[r2SCAN meta-GGA] amorphous InGaZnO4, H atom (neighbours In at 1.87 Å (which has 4 O), Zn at 1.88 Å (3 O), Zn at 2.23 Å (4 O); nearest O at 2.46 and 2.58 Å) at an O vacancy holding one H (charge +1; as H on metal; the missing O was bonded to 2 In and 2 Zn; nearest metals In at 2.0 Å, Zn at 2.2 Å, Zn at 2.2 Å, In at 2.6 Å and Zn at 3.2 Å) (remark: such values missed their lab check, which had only other elements; a learned potential made the glass): quadrupole coupling C_Q of ²H = -0.033 MHz, field-gradient asymmetry η = 0.81
[LAK on r²SCAN geometries] amorphous In-Ga-Zn oxide (In:Ga:Zn = 3:1:2), H atom (neighbours In at 1.78 Å (which has 5 O), In at 1.96 Å (5 O); nearest O at 2.35 and 2.43 Å) at interstitial H (charge -1; as H on metal; nearest metals In at 1.8 Å, In at 2.0 Å, In at 2.8 Å, In at 3.0 Å and In at 3.4 Å) (remark: such values missed their lab check, which had only other elements; a learned potential made the glass; usually not the lowest form at this charge; includes a lasting rearrangement of the glass): quadrupole coupling C_Q of ²H = 0.075 MHz, field-gradient asymmetry η = 0.17